Simulation summary

[rVV10] 2H-tungsten ditelluride in P6_3/mmc, hexagonal: volume = 26.6 Å³ per atom
[PET-MAD-S 1.6 (machine-learned potential)] ordered SnSe1.25S0.75 in Cm, monoclinic: shear modulus (Hill average) = 24.50 GPa, Young's modulus (Hill average) = 61.45 GPa, Poisson's ratio (Hill average) = 0.254, longitudinal speed of sound in a polycrystal = 3.782 km/s, transverse speed of sound in a polycrystal = 2.171 km/s, elastic Debye temperature = 243.2 K
[PBE] InB2P3 in R3, rhombohedral, (11-20) in-plane biaxial strain of +2%: energy relative to the unstrained cell = 6.930 meV/atom, mean in-plane stress, positive in tension = 3.380 GPa
[PET-OMat-S (machine-learned potential)] CoNi3Ge2Si2 in Pm, monoclinic: lowest optical phonon at the zone centre (negative if imaginary) = 125.2 cm⁻¹